{"compound": "Cs12P4O3Se5S8", "space_group": "P1", "system": "(11-1) surface", "method": "r2SCAN meta-GGA", "surface formation energy [J/m2]": 0.2}
{"compound": "AlMn3Y2(10-11) slab", "space_group": "R-3m, rhombohedral", "method": "r2SCAN meta-GGA", "surface formation energy [J/m2]": 1.4}
{"compound": "Ru3Tc(20-21) slab", "space_group": "P63/mmc, hexagonal", "method": "r2SCAN meta-GGA", "surface formation energy [J/m2]": 3.2}
{"compound": "Al5Mn3Y4(20-21) slab", "space_group": "P-6m2, hexagonal", "method": "r2SCAN meta-GGA", "surface formation energy [J/m2]": 1.4}
{"compound": "Sr2O4(111) slab", "space_group": "Cm, monoclinic", "method": "r2SCAN meta-GGA", "remark": "perhaps lowered by a distortion", "surface formation energy [J/m2]": 0.4}
{"compound": "SnAlMn4MoNb(001) slab", "space_group": "P4/mmm, tetragonal", "method": "r2SCAN+rVV10", "surface formation energy [J/m2]": 1.7}
{"compound": "BeLiP(001) slab", "space_group": "P4/nmm, tetragonal", "method": "r2SCAN meta-GGA", "surface formation energy [J/m2]": 0.4}
{"compound": "Rb2NiAs2", "space_group": "Cmcm", "system": "(010) surface, no spin", "method": "r2SCAN meta-GGA", "surface formation energy [J/m2]": 0.2}